First-principles data

With optB88-vdW on rev-vdW-DF2 geometries, we obtain for an ordered monolayer of the sulfonic acid C10H5F17O3S (R-SO3H → RSO3* + ½ H2, R = 1H,1H,2H,2H-perfluorodecyl) on bare Cu(111) (2.6 molecules per nm², 1 per cell) (remark: not checked against measurements) a SAM formation energy per molecule vs the unfunctionalized surface and gas-phase precursor (negative if exothermic) of -2.04 eV.